First-principles data

r2SCAN predicts that Cu₂Be₂GeO₅ (space group P2₁/m) has a volume of 9 Å^3/atom.
r2SCAN predicts that Ba₂Sc₂Se₅ (space group C2/m) has a volume of 28 Å^3/atom.
r2SCAN+U+rVV10 predicts that Fe12Si2O21(OH)2 (space group C2) has a volume of 11 Å^3/atom.
r2SCAN gives Y₅B (space group P2/c) a volume of 29 Å^3/atom.
r2SCAN predicts that Ta4MnFe (space group P4/mmm) has a volume of 16 Å^3/atom.
r2SCAN gives K₈MnGa₄Al₃O₁₆(OH)₄ (space group P1) a volume of 14 Å^3/atom.
r2SCAN gives V₃Mn₄Ga (space group P4/mmm) a volume of 14 Å^3/atom.
r2SCAN gives Cs2NaInBi2 (space group Ibam) a volume of 42 Å^3/atom.
r2SCAN predicts that Cs2Hg3Sn2 (space group P-43m) has a volume of 42 Å^3/atom.
r2SCAN gives SrNb₂O₅ (space group Cmmm) a volume of 12 Å^3/atom.
r2SCAN predicts that Co₂Pt₈Be₇Ga₃ (space group Pmmm) has a volume of 12 Å^3/atom.
r2SCAN predicts that ZnInHfN3 (space group P21) has a volume of 14 Å^3/atom.